DFT results

SrCoO2 (strontium cobalt oxide) (Fmmm) by r2SCAN (remark: or more) -> hole mass in the heaviest direction 50 mₑ
LiCuThI6 (lithium copper thorium iodide) (R3) by r2SCAN+rVV10 (remark: or more) -> hole mass in the heaviest direction 50 mₑ
SbSeI (Pnma) by r2SCAN -> hole mass in the heaviest direction 1.37 mₑ, holes' distance to the next band at their edge 0.09 eV, electrons' least distance to the next band, among the states near their edge 0.00 eV, holes' least distance to the next band, among the states near their edge 0.00 eV, mean mass of the heavier carrier in r2SCAN 1.06 mₑ
AgGaO2 (Pna21) by r2SCAN -> hole mass in the heaviest direction 10.49 mₑ, holes' distance to the next band at their edge 0.11 eV, electrons' least distance to the next band, among the states near their edge 3.77 eV, holes' least distance to the next band, among the states near their edge 0.00 eV
InPS4 (I-4) by r2SCAN -> hole mass in the heaviest direction 1.22 mₑ, holes' distance to the next band at their edge 0.52 eV, electrons' least distance to the next band, among the states near their edge 0.40 eV, holes' least distance to the next band, among the states near their edge 0.38 eV, limited density-of-states mass of the electrons in r2SCAN 0.48 mₑ
NaBaSb (Pnma) by r2SCAN+rVV10 -> hole mass in the heaviest direction 1.20 mₑ, holes' distance to the next band at their edge 0.02 eV, electrons' least distance to the next band, among the states near their edge 0.36 eV, holes' least distance to the next band, among the states near their edge 0.00 eV, mean mass of the heavier carrier 0.74 mₑ
BiIrTe (bismuth iridium telluride) (R3) by r2SCAN -> hole mass in the heaviest direction 0.33 mₑ, holes' distance to the next band at their edge 0.66 eV, electrons' least distance to the next band, among the states near their edge 0.00 eV, holes' least distance to the next band, among the states near their edge 0.34 eV, complexity factor of the electrons in r2SCAN 4.5
Ag2PdCl6 (silver palladium chloride) (P-31m) by r2SCAN -> hole mass in the heaviest direction 1.41 mₑ, holes' distance to the next band at their edge 0.24 eV, greatest mass of either carrier in any direction 1.41 mₑ, greater of the two carriers' density-of-states masses 2.73 mₑ
AgNO3·H2O (C2) by r2SCAN+rVV10 (remark: or more) -> hole mass in the heaviest direction 50 mₑ
TeO2 (P2_1/c) by r2SCAN -> hole mass in the heaviest direction 3.24 mₑ, least vertical distance from the holes' band to the next, near its edge 0.31 eV, electrons' least distance to the next band, among the states near their edge 0.68 eV
AgCuI2 (silver copper iodide) (P4/nmm) by r2SCAN -> hole mass in the heaviest direction 6.79 mₑ, holes' distance to the next band at their edge 0.00 eV, electrons' least distance to the next band, among the states near their edge 1.64 eV, holes' least distance to the next band, among the states near their edge 0.00 eV, mean electron mass within the layers in r2SCAN 0.27 mₑ
BaPb2V2O8 (R-3m) by r2SCAN -> hole mass in the heaviest direction 2.40 mₑ, holes' distance to the next band at their edge 0.48 eV, electrons' least distance to the next band, among the states near their edge 0.15 eV, holes' least distance to the next band, among the states near their edge 0.23 eV
CaZn2AsP (P3m1) by r2SCAN -> hole mass in the heaviest direction 0.66 mₑ, holes' distance to the next band at their edge 0.00 eV, electrons' least distance to the next band, among the states near their edge 0.80 eV, holes' least distance to the next band, among the states near their edge 0.00 eV, mean mass of the heavier carrier 0.34 mₑ
Lu3InO6 (lutetium indium oxide) (R-3) by r2SCAN -> hole mass in the heaviest direction 6.27 mₑ, holes' distance to the next band at their edge 0.22 eV, electrons' least distance to the next band, among the states near their edge 1.76 eV, holes' least distance to the next band, among the states near their edge 0.00 eV, distance from the electrons' edge to the other spin's 0.00 eV, distance from the holes' edge to the other spin's 0.00 eV
Ge2TeI2 (P-3m1) by r2SCAN+rVV10 -> hole mass in the heaviest direction 0.97 mₑ, holes' distance to the next band at their edge 1.36 eV, electrons' least distance to the next band, among the states near their edge 0.00 eV, holes' least distance to the next band, among the states near their edge 1.05 eV, mean hole mass within the layers 0.30 mₑ
Ca2BeN2 (calcium beryllium nitride) (I4/mmm) by r2SCAN -> hole mass in the heaviest direction 15.13 mₑ, holes' distance to the next band at their edge 0.00 eV, electrons' least distance to the next band, among the states near their edge 1.50 eV, holes' least distance to the next band, among the states near their edge 0.00 eV